Simulation summary

InAlNSb (#156); PET-OMAD-S (machine-learned potential) (remark: without LO-TO splitting); highest Γ-point phonon frequency 657 1/cm
Cd8Hg2Te3SSe6 (#6); DFT (PBEsol); excess enthalpy over a mechanical mixture of R3m Cd4HgS2Se3 and R3m Cd4HgTe2Se3 2.012 meV/atom
Ti2CoNiSi2 (#26), (010) face, 13.8 Å thin film; DFT (PBEsol); vacuum work function 3.79 eV
Sc3Ru2PdIn3 (#189), (10-10) face, 13.2 Å thin film; hybrid DFT (HSE06) (remark: doubtful: it includes the strain energy of another functional's geometry); surface energy γ 1.39 J m⁻²
CsAlTe2 (#140), Si-for-Al substitution (Si_{Al}), 1 out of 8; DFT (r2SCAN); unit cell dimension a 9.219 Å; c lattice constant 7.170 Å; average nearest-neighbor distance at the 4-coordinate dopant site 2.705 Å; relative change in mean atomic volume 0.104 %
PbSi2C3 (P3m1), neutral C vacancy (site 4 of 6), 36-atom cell; DFT (r2SCAN); mean outward NN displacement Δr around the defect -0.032 Å; maximum change in position of a host atom 0.353 Å
2H delafossite CuAlO2, B substituting for Cu, 1 in 8; optB88-vdW (remark: doubtful: it includes the strain energy of another functional's geometry); substitution energy E_sub 1.99 eV
Hf3Ta2C5 (#12), neutral Hf-on-Ta antisite (Hf_{Ta}), pure-element reservoirs, 30-atom supercell; r2SCAN+D3(BJ)-ATM; E_f -0.75 eV
Ca2ZnGa6 (#12), neutral Ga interstitial (Ga_{i}), pure-element reservoirs, 36-atom supercell; DFT (PBEsol) (remark: doubtful: two programs disagree under PBEsol); E_f 1.28 eV
ThPo2Br2 (C2/m), (001) surface, 13.5 Å film; HSEsol (remark: doubtful: this k-mesh is coarse for a metal); CBM depth below vacuum 5.05 eV
ScRuNiSi2 (#119), neutral Si-on-Ni antisite (Si_{Ni}), pure-element reservoirs, 25-atom supercell; DFT (r2SCAN); E_f 1.52 eV
In6Ga (#12), neutral H interstitial (H_{i}), In-rich limit, 28-atom supercell; DFT (PBEsol); E_f 0.60 eV
Sn3GeO8 (#21); hybrid DFT (HSE06); calculated maximum gap around the Fermi energy 3.261 eV; calculated gap between the highest occupied and lowest unoccupied levels 3.261 eV
roquesite (copper indium sulfide), Ti-for-Cu substitution (Ti_{Cu}), with 25% titanium; r2SCAN+rVV10 (remark: doubtful: the moment doesn't fit the electron count, so bands are partly filled on this k-mesh); calculated gap between the highest occupied and lowest unoccupied levels 0.000 eV
Ca2AuGa (#123), (110) face, 7.6 Å thin film; HISS+SOC; vacuum work function 3.30 eV
Zr5Ga3 (#140), (101) face, 4.8 Å thin film; DFT (r2SCAN); surface energy γ 1.68 J m⁻²
perovskite NaOsO3, (100) face, 10.7 Å thin film; hybrid DFT (HSE06) (remark: doubtful: it includes the strain energy of another functional's geometry); surface energy γ 0.91 J m⁻²
Mg2C (dimagnesium carbide) (#225), (111) face, 12.5 Å thin film; GW (G0W0@r2SCAN); calculated minimum direct energy gap 1.655 eV
PdSe2 (Pa-3), Nb substituting for Pd, 1 in 8; DFT (r2SCAN); DOS within ~0.4 eV of E_F 0.595 states/eV per atom
TlGaS2 (I222); DFT (PBEsol) (remark: doubtful: the cell and its end members may not have kept one structure); excess enthalpy over a mechanical mixture of I4/mcm TlS and I4/mcm GaS 16.21 meV/atom
Li2Ba2SbBi (#187), (11-20) face, 4.9 Å thin film; DFT (PBEsol); surface energy γ 0.57 J m⁻²
Y3Pt2AuZn3 (#189), (10-10) face, 12.6 Å thin film; DFT (r2SCAN); surface energy γ 1.57 J m⁻²
IrCu (#12), (100) face, 10.7 Å thin film; hybrid DFT (HSE06); DOS within ~0.2 eV of E_F 0.809 states/eV per atom
VTa2NbC4 (#166), (11-20) face, 6.2 Å thin film; hybrid DFT (HSE06); calculated VBM–CBM gap 0.00 eV